We ran DFT-r2SCAN on a (110)-oriented surface of monoclinic Y₃Cu₄Zn₂ [C2/m, No. 12] (7.8 Å film) and found that its surface energy is 1.3 J m-2.